Simulation summary

hydrogen-terminated Si(001)-2×1 surface, in-plane strain −3.0% (positive = tensile), neutral Te atom on Si's site, 2.22 nm² slab cell
functional: HSE06-D3(BJ)//r2SCAN+rVV10
remark: r2SCAN+rVV10 missed its lab check; its electronic state is in doubt
E_seg (layer 9 → layer 1), with that site's H released as ½ H2(g), negative if favorable: -1.66 eV